Computed values

We ran DFT (r2SCAN) on monoclinic intermetallic Sc4Ni2Hg5 [P2/m] and found that its surface energy of the most stable facet and termination is 0.58 J m⁻² and its work function ϕ of the energetically favoured termination of the easiest-to-form crystal face is 4.23 eV.